{"formula": "CsTlMo2F6", "sg": "C2", "xc": "r²SCAN+U", "density [g/cm³]": 5.55, "energy above competing phases [meV/atom]": 206}
{"formula": "trigonal WAcLuO6", "sg": "P-31c", "xc": "r²SCAN", "density [g/cm³]": 8.29, "energy above competing phases [meV/atom]": 59, "cohesive energy [eV/atom]": 6.88}